An In atom (bonded to 5 O; 2.71 Å from the defect) at an O vacancy holding one H (charge -1; as H on metal; the missing O was bonded to 3 In and 1 Ga; nearest metals Ga at 1.9 Å, In at 2.6 Å, In at 2.7 Å, In at 3.1 Å and Ga at 3.2 Å) in amorphous InGaZnO4 of low density (5.53 g/cm³) was studied in r²SCAN (remark: not checked against measurements; a learned potential made the glass; metals trap two of the electrons, and in HSE06 such forms are almost never as stable as charge +1; includes a lasting rearrangement of the glass; without the cell's charged background, about 0.2 eV higher per unit of positive charge; with the core hole its sign may differ), where its initial-state In 1s binding-energy shift (relative to its element's mean in the defect-free film) equals -0.03 eV and its initial-state In 1s binding-energy shift (relative to the same atom without the defect) equals 0.11 eV.